First-principles data

4H-SiC [P63mc], B on Si's site next to Cl on C's site, 4H polytype, charge +1, spin 1/2, on the hexagonal site of C and the quasi-cubic site of Si, about C1 symmetry, nucleus: Cl with 3 Si at 2.20 to 2.48 Å and 1 B at 2.36 Å, part of the defect, 2.48 Å from the atom with the most spin by PBEsol on HSE06 geometries (remark: the isotropic part lacks core polarization; in a test radical the isotropic part was over 25% off the all-electron value) -> Fermi contact term for ³⁵Cl 69.8 MHz, anisotropic ³⁵Cl hyperfine parameter b (A∥ = a + 2b) 1.61 MHz
cubic Y₂O₃ [Ia3̄], Y-site Cu, 6-coordinate Y site, mean Y–O bond length 2.28 Å, spin-only moments 2 μB (charge 0) and 1 μB (charge -1), charge 0 in a higher-lying local minimum by HISS (remark: the host also self-traps holes; from an extrapolated curve; such barriers missed their lab check, and real ones can be far lower) -> classical barrier for hole capture at charge state -1 (configuration-coordinate diagram) 0.05 eV
amorphous GeO₂ network, reaction Ge-O + CH3OH → Ge-OCH3 + H-O of one molecule with one Ge-O bond, average of 3 typical bonds by PBE0-D3(BJ) on r²SCAN+rVV10 geometries (remark: the same calculation in r2SCAN+rVV10 missed its lab check on reaction energies; a learned potential made the glass; at some sites the attacked bond doesn't fully break) -> reaction energy relative to the gas-phase molecule and the pristine glass (negative = exothermic) 0.48 eV
cubic BAs, Hfᵢ diffusion, path: the lowest for long-range travel, charge 0 by DD-r²SCAN (remark: not checked against measurements) -> lowest principal value of the migration dipole tensor, P_saddle − ⟨P_ground⟩ with the ground state averaged over its orientations (positive when it dilates the lattice) -3.9 eV, ΔP2 (ΔP1 ≤ ΔP2 ≤ ΔP3), principal values of the saddle-point elastic dipole minus the orientation-averaged ground-state dipole, positive = expansive 2.2 eV, largest eigenvalue of ΔPij = Pij(saddle) − ⟨Pij(ground state)⟩ averaged over orientations (positive for lattice expansion) 21.2 eV
amorphous mixed oxide of indium, gallium and zinc in the atomic proportions 2:1:3, Zn atom (bonded to 4 O; 3.14 Å from the defect) at an O vacancy holding two H (charge 0; as two H on metals; the missing O was bonded to 3 In and 1 Zn; nearest metals In at 2.0 Å, Zn at 2.3 Å, In at 2.5 Å, In at 2.5 Å and Zn at 2.6 Å) by LAK on r²SCAN geometries (remark: such values missed their lab check; a learned potential made the glass) -> ⁶⁷Zn quadrupolar coupling constant C_Q 41.9 MHz
interstitial H near the interface of Si2N2O on Si(001), 1.3 Å into the Si from interface 2, bonded to 2 Si at charge +1, bonded to 1 Si at charge -1 by HSE06 (remark: one site in one model) -> spin-only total magnetic moment of the supercell, charge state -1 0.00 μB, closest-neighbor bond length of the H atom, to Si, charge state -1 1.563 Å, net atomic charge on the H atom from IAO population analysis, charge state -1 -0.15 e
LaF₃ bulk phase [P-3c1], etch reaction LaF3(s) + 3 NH3(g) → La(NH2)3(g) + 3 HF(g) by rev-vdW-DF2//r²SCAN+rVV10 (remark: only r2SCAN+rVV10 has a lab check's verdict) -> overall reaction energy, normalized per atom removed 8.60 eV
the reaction Ru(chd)(CO)3* → Ru(chd)(CO)2* + CO* on Ru(10-15) precovered with 5.9 CO per nm², 1.69 nm² cell, chd: 1,3-cyclohexadiene by harmonic transition-state theory on RPBE//rev-vdW-DF2 (remark: any barrier to entering the layer is left out; may be too fast, as any rise to the separated fragments isn't counted) -> base-10 logarithm of the reaction probability per incident gas molecule at 300 °C, if not blocked by the layer -5.0
Si₂N₂O [Cmc2₁], Si-site vanadium, charge 0, spin 1/2, about C1 symmetry, nucleus: V with 1 O at 1.75 Å and 3 N at 1.84 to 1.85 Å, part of the defect and with the most spin by PBEsol on HSE06 geometries (remark: not checked against measurements) -> eQV_zz/h (⁵¹V) -5.68 MHz
ordered Hf₀.₅Zr₀.₅O₂ [Pc], Zr-site La next to Hf-site Si, polar orthorhombic phase, Hf and Zr in alternate (001) planes, charge -1, C1 symmetry, local vibrational mode: the 2nd highest of 3 by r²SCAN (remark: may lie within the host's longitudinal optical band) -> fractional contribution to the kinetic energy of the mode from one oxygen atom located 1.68 Å from the defect silicon 0.27, fraction of the mode's kinetic energy localized on the defect's Si atom 0.26, fractional contribution to the kinetic energy of the mode from one oxygen atom located 1.69 Å from the defect silicon 0.09
CeF₂(H₂O)₇²⁺ (aq), tricapped trigonal prismatic, singlet by ωB97M-V/SMD//B3LYP-D4 with no outer waters -> HOMO energy -12.269 eV, LUMO level (possibly a diffuse orbital) -2.339 eV, gas-to-solution transfer energy (continuum solvent model) -1040.8 kJ/mol, dipole moment in the center-of-mass frame 21.18 D
amorphous InGaZnO4 (cooled at 3 K/ps), O atom (bonded to 2 In and 1 Ga; 3.26 Å from the defect) at interstitial H (charge -1; as H on metal; nearest metals In at 1.8 Å, Zn at 2.5 Å, Ga at 2.9 Å, In at 3.1 Å and Ga at 3.1 Å) by r²SCAN (remark: not checked against measurements; a learned potential made the glass; usually not the lowest form at this charge; includes a lasting rearrangement of the glass; without the cell's charged background, about 0.2 eV higher per unit of positive charge; with the core hole its sign may differ) -> O 1s binding energy shift in the initial-state approximation, relative to the O mean in the pristine film 0.09 eV, initial-state O 1s core-level shift (CLS) from the same atom's binding energy in the pristine structure 0.16 eV